Within HSE06+SOC, the interface of AlSb₀.₇₅P₀.₂₅ with Hg₀.₄₃₇₅Zn₀.₁₂₅Mg₀.₄₃₇₅S₀.₇₅Te₀.₂₅ on a (110) InP substrate (remark: this method failed a lab check: barrier for electrons) is found to have an electron barrier from the first layer into the second of -0.741 eV.
P63/mmc WSe2(0001) on R-3c AlF3(10-11) was studied in r2SCAN+rVV10, where its work of separation equals 0.169 J/m², its shortest distance across equals 3.14 Å and its interface dipole equals -0.208 eV.